Calculated properties

CeOsSi3 (I4mm); DFT-r2SCAN; density: 7.843 g/cm³; mean distance to the nearest neighbour: 2.488 Å; lattice constant a: 4.193 Å; lattice constant c: 9.984 Å; mean distance from the Ce site to its 17 nearest neighbours: 3.246 Å
BCo2SiY (I4mm); DFT-r2SCAN; density: 6.340 g/cm³; mean distance to the nearest neighbour: 2.262 Å; lattice constant a: 3.705 Å; lattice constant c: 9.377 Å; mean distance from the Y site to its 16 nearest neighbours: 2.948 Å
Ag2BSe4Tl (I-4); DFT-r2SCAN; density: 6.440 g/cm³; mean distance to the nearest neighbour: 2.301 Å; lattice constant a: 5.929 Å; lattice constant c: 10.96 Å; mean distance from the Tl site to its 4 nearest neighbours: 2.702 Å
BaInMgPt2 (I-4m2); DFT-r2SCAN; density: 9.453 g/cm³; mean distance to the nearest neighbour: 2.872 Å; lattice constant a: 4.425 Å; lattice constant c: 11.96 Å; mean distance from the In site to its 4 nearest neighbours: 2.746 Å
MgRh2V (P4/mmm); DFT-PBEsol; density: 8.279 g/cm³; mean distance to the nearest neighbour: 2.604 Å; lattice constant a: 2.891 Å; lattice constant c: 6.746 Å; mean distance from the V site to its 12 nearest neighbours: 2.667 Å
SrYZn2Si2 (P-3m1); DFT-r2SCAN; density: 4.649 g/cm³; mean distance to the nearest neighbour: 2.675 Å; lattice constant a: 4.159 Å; lattice constant c: 8.667 Å; mean distance from the Y site to its 12 nearest neighbours: 3.097 Å
La2SnZn2 (Immm); DFT-r2SCAN; density: 6.840 g/cm³; mean distance to the nearest neighbour: 2.881 Å; lattice constant a: 4.370 Å; lattice constant b: 6.066 Å; lattice constant c: 9.658 Å; mean distance from the Zn site to its 10 nearest neighbours: 3.131 Å
BSc4Se3 (Cmmm); DFT-r2SCAN; density: 4.633 g/cm³; mean distance to the nearest neighbour: 2.553 Å; lattice constant a: 7.657 Å; lattice constant b: 10.73 Å; lattice constant c: 3.731 Å; mean distance from the B site to its 6 nearest neighbours: 2.461 Å
Cd5S2Se2Te2Zn (Cm); DFT-HSE06; density: 5.322 g/cm³; mean distance to the nearest neighbour: 2.570 Å; lattice constant a: 15.99 Å; lattice constant b: 4.336 Å; lattice constant c: 10.30 Å; β of the conventional cell: 105.2 °
ZrSiCSn (P3m1); DFT-r2SCAN; density: 5.419 g/cm³; mean distance to the nearest neighbour: 2.139 Å; lattice constant a: 3.355 Å; lattice constant c: 7.859 Å; mean distance from the Zr site to its 4 nearest neighbours: 2.882 Å
CoSi (C2/m); DFT-r2SCAN; density: 6.833 g/cm³; mean distance to the nearest neighbour: 2.305 Å; lattice constant a: 8.134 Å; lattice constant b: 2.758 Å; lattice constant c: 3.890 Å; β of the conventional cell: 104.3 ° [observed: CoSi (cubic, P213): density = 6.6 g/cm³]
AlBaCdPt2 (I-4m2); DFT-r2SCAN; density: 9.839 g/cm³; mean distance to the nearest neighbour: 2.823 Å; lattice constant a: 4.406 Å; lattice constant c: 11.59 Å; mean distance from the Al site to its 8 nearest neighbours: 2.897 Å